Calculated properties

MnPd$_4$Au$_2$ (space group P1, No. 1) by DFT-r2SCAN → Mn 3d orbital occupancy per atom 5.4, centroid of the occupied Mn 3d PDOS (E$_F$ = 0) -3.16 eV, Pd 4d orbital occupancy per atom 9.4, centroid of the occupied Pd 4d PDOS (E$_F$ = 0) -2.35 eV, Au 5d orbital occupancy per atom 9.7, centroid of the occupied Au 5d PDOS (E$_F$ = 0) -4.33 eV
LaTiPt$_2$Zn (space group I-4m2, No. 119) by DFT-r2SCAN → local magnetic moment on La 0.04 μ_B, local magnetic moment on Ti 0.27 μ_B